Simulation summary

Crystal, Symmetry, Case, Method, Remark, Result
wurtzite GaN, P63mc, "In on Ga's site next to a vacancy of Ga, charge -1, spin 1, about Cs symmetry, nucleus: Ga with 4 N at 1.87 to 1.97 Å, 3.86 Å from the atom with the most spin", HSE06 hybrid DFT, -, quadrupole coupling eQVzz/h of ⁶⁹Ga -26.5 MHz; field-gradient asymmetry η 0.04; net spin on the atom (in its Voronoi cell) -0.002 electrons; net p spin on the atom (in its PAW sphere) -0.001 electrons
β-Ga2O3, -, "Br-on-O substitution, charge +2, spin 1/2, on the O site with 3 Ga at a mean 1.91 Å, about C1 symmetry, nucleus: Ga with 6 O at 1.92 to 2.16 Å, 2.16 Å from the atom with the most spin", PBEsol on HSE06 geometries, this charge is never the stable one, quadrupole coupling eQVzz/h of ⁶⁹Ga 19.6 MHz; net spin on the atom (in its Voronoi cell) 0.000 electrons